First-principles data

| Crystal | Space group | Case | Theory | Remark | Result |
|---|---|---|---|---|---|
| MnIr<sub>2</sub> | Cm, monoclinic | (100) surface, Mn-terminated, with Ir beneath | r²SCAN | - | work function φ 4.41 eV |
| BaTb<sub>2</sub>S<sub>4</sub> | Pnma, orthorhombic | N substituting for S, multiplicity 4, Wyckoff letter c, fractional position 0.08, 0.25, 0.58 | r²SCAN+rVV10 with HSE06 band edges | further charges may be stable; 4f levels left out | (+2/−1) CTL above the VBM 0.63 eV; (+2/−1) CTL below the CBM 1.95 eV |
| YAgTe<sub>2</sub> | P3m1, trigonal | (10-12) surface, Te-terminated, with Y beneath, from the bulk band edges | r²SCAN+rVV10 | - | valence band maximum below the vacuum level 5.14 eV |
| Sc2S3 | R-3m | - | r²SCAN+rVV10 | - | exfoliation energy 11.4 meV/Å^2; per-atom exfoliation energy 27 meV atom⁻¹; exfoliation energy for a more favorable stacking order 17.1 meV/Å^2; single-layer ionization energy (IE) 7.39 eV |
| Al<sub>0.25</sub>Y<sub>0.75</sub>B<sub>2</sub> | P6/mmm, hexagonal | disordered solid solution | r²SCAN | - | formation energy per atom -0.45 eV/atom |
| Cu<sub>2</sub>GaF<sub>6</sub> | Pnnm, orthorhombic | (001) surface, Cu-terminated, with 2 F beneath | r²SCAN | - | mean of the two principal surface stresses (tension positive) -0.6 N/m |
| Ag<sub>2</sub>Ga<sub>2</sub>Te<sub>3</sub>Se | C2, monoclinic | Te-site vacancy, crystallographic site 2a located at 0, 0.71, 0 | HSE06 | - | (+2/0) CTL above the VBM 0.40 eV; (+2/0) CTL below the CBM 0.86 eV; (0/−1) CTL above the VBM 0.82 eV; (0/−1) CTL below the CBM 0.44 eV; (−1/−2) CTL above the VBM 0.99 eV; (−1/−2) CTL below the CBM 0.27 eV |
| Ga2O3 | C2/m | Ta migration by the interstitial mechanism, β-phase, charge +3 | r²SCAN | In r2SCAN a form with the displaced host atom further from the guest, or the host further rearranged, lies up to 0.5 eV below the lowest compact form | migration barrier height along [0 0 1] 1.30 eV; E<sub>m</sub> in the (1 0 0) plane (upper bound) 2.01 eV |
| MgSe<sub>0.111</sub>S<sub>0.889</sub> | F-43m, cubic | disordered solid solution | HSE06 | - | energy gap E<sub>g</sub> (VBM → CB at X) 4.67 eV |
| Mg2Nb2O7 | C2/m | (021) surface, ending in O over O | r²SCAN | - | occupied surface-state level above the bulk VBM 0.54 eV; mean of the two principal surface stresses (tension positive) -0.4 N/m |
| CoS | C2/m, monoclinic | - | r²SCAN+rVV10 | - | calculated single-layer band gap 0.00 eV |
| TlDyTe<sub>2</sub> | R-3m, rhombohedral | (0001) surface, terminated by half a plane of Tl, with Te beneath, from the bulk band edges | r²SCAN+rVV10 | 4f levels left out | valence band maximum below the vacuum level 3.33 eV |
| Ni<sub>7</sub>Ir | Fm-3m, cubic | (111) surface, terminated by 4 Ni, with Ni<sub>3</sub>Ir beneath and, on the other side, Ni<sub>3</sub>Ir-terminated, with 4 Ni beneath | r²SCAN | - | average surface energy 2.10 J m⁻²; half the trace of the mean surface stress tensor (tensile positive) 2.4 N/m |
| Sr2ZnPdO5 | Cmc21 | Sr vacancy, site 4a at 0 0.1 0, in equilibrium with the phases into which the crystal would decompose | r²SCAN with HSE06 band edges | further charges may be stable | formation energy at the VBM for charge state +2 2.10 eV; formation energy at the VBM for charge state 0 2.41 eV; formation energy at the VBM for charge state -2 4.28 eV |
| AgInW<sub>2</sub>O<sub>8</sub> | P2/c, monoclinic | Ag antisite on the In site | r²SCAN with HSE06 band edges | further charges may be stable | unpaired electron number in the q = -1 state 1; unpaired electron number in the q = -2 state 0.00 |
| NaErS<sub>2</sub> | R-3m, rhombohedral | Ho substituting for Na, Δμ at the growth limit of lowest defect ΔH<sub>f</sub> | r²SCAN with HSE06 band edges | further charges may be stable | defect formation energy with E<sub>F</sub> halfway between the VBM and CBM -1.96 eV |